Simulation summary

[HSE06] hexagonal InN, -0.75% biaxial strain in the (0001) plane: computed bandgap = 0.7 eV [experiment: unstrained InN (P63mc): band gap 0.7 eV (approximate)]
[GGA-PBE] Pt2 Se6 Sn1 (space group P-3m1): computed bandgap = 0.0 eV
[GGA-PBE] ordered Cd0.5Zn0.5S (space group R3m), -1.5% biaxial strain in the (10-10) plane: computed bandgap = 1.4 eV
[r²SCAN] Mn1 O3 Zr1 (space group R3c), -3% biaxial strain in the (0001) plane: computed bandgap = 2.6 eV
[HSE06@PBE] AlBNP (space group P-6m2), +1.5% shear strain between [1-100] and [11-20]: computed bandgap = 1.3 eV
[GGA-PBE] Al2 As1 B1 P2 (space group Imm2): computed bandgap = 1.0 eV
[GGA-PBEsol] Cr3GaO (space group Pm-3m), at 15 GPa: computed bandgap = 0.0 eV
[GGA-PBEsol] Al2 C2 Ti3 V1 (space group P3m1), +2% biaxial strain in the (0001) plane: computed bandgap = 0.0 eV
[PBEsol+SOC] As1 La2 N2 (space group I4/mmm), at 2 GPa: computed bandgap = 0.0 eV
[r2SCAN0] Al1 As1 B1 N1 (space group P-6m2) (remark: doubtful: the k-mesh, or the interpolation on it, may be too coarse): computed bandgap = 1.8 eV
[HSE06@PBE] C2 Na2 Pt1 (space group P-3m1): computed bandgap = 1.0 eV
[LDA] perovskite NaSbO3: computed bandgap = 1.3 eV [experiment: NaSbO3 (ilmenite, R-3): band gap 3.6 eV]
[BLYP] In1 Sb1 (space group P6_3mc), on the lattice of GaSb (remark: doubtful: the gap is so narrow that the bands may be crossed or inverted): computed bandgap = 0.0 eV [experiment: unstrained In1 Sb1 (cubic, F-43m): band gap 0.18 eV (300 K)]
[HSE06@PBE] H2 K1 O2 Tl1 (space group Amm2), at 6 GPa: computed bandgap = 2.9 eV
[PBE+D3(BJ)] H2 Mg4 O5 (space group P-3m1), +1% uniaxial strain along [1-100]: computed bandgap = 4.4 eV
[PBE+D4] Cd5S3Se2 (space group R3m), +1.5% uniaxial strain along [0001], other dimensions held: computed bandgap = 0.6 eV